DFT results

| Formula | Symmetry | Method | Computed energy band gap [eV] |
|---|---|---|---|
| AlNiFeMn | F-43m | r²SCAN | 0.00 |
| α-Ga4GeO8 | C2/m | GW (G0W0@r2SCAN) | 4.99 |